DFT results

compound & space group & theory & ΔH$_f$ [eV atom⁻¹] \\
\hline
K$_2$Pu$_3$O$_8$(SeO$_3$)$_2$ & P$\bar{1}$ & r²SCAN+U & -2.19 \\
ZnInVCl6 & C2 & r²SCAN+U+rVV10 & -1.30 \\
Ir$_2$PdZn$_8$ & Immm & r2SCAN & -0.27 \\
IrCuZn2 & I4/mmm & r2SCAN & -0.21 \\
LaMg2SnSi & I4mm & r2SCAN & -0.50 \\
CaLu$_2$O$_4$ & Fd$\bar{3}$m & r2SCAN & -3.64 \\
Lu$_4$C$_7$ & P2$_1$/c & r2SCAN & -0.45 \\
Nb6RhPt5 & Immm & r2SCAN & -0.68 \\
LaGaSn & Cc & r2SCAN & -0.78 \\
BaAuIn5 & P4/mmm & r2SCAN & -0.34 \\
Zr$_3$Sb & I$\bar{4}$ & r2SCAN & -0.58 \\
Ti$_2$Pt$_3$Ga & P2/m & r2SCAN & -0.88 \\
Sn$_3$Sb$_2$As & I4/mmm & r²SCAN+rVV10 & -0.01 \\
Na$_2$RhH$_5$ & Pnma & r2SCAN & -0.36 \\
TaV$_2$Se$_6$ & C2/m & r²SCAN+rVV10 & -0.89 \\
Li$_2$PdF$_4$ & P2$_1$/c & r2SCAN & -2.39 \\
MnPa$_2$S$_5$ & Pbam & r2SCAN & -1.67 \\
SrAu$_2$Sb$_2$ & P2$_1$/m & r²SCAN+rVV10 & -0.57 \\
CaCu$_4$Ag$_8$ & I4/mmm & r2SCAN & -0.04 \\
La$_3$RuCu & C2/m & r2SCAN & -0.19 \\
Y$_5$In$_2$Bi & I4/mcm & r2SCAN & -0.64 \\
Ti$_{10}$Sb$_7$ & P$\bar{3}$1m & r2SCAN & -0.57 \\
Ir$_3$Zn$_2$Ga$_2$ & R$\bar{3}$m & r2SCAN & -0.30 \\
Hf$_3$ZrO & Cm & r2SCAN & -1.14 \\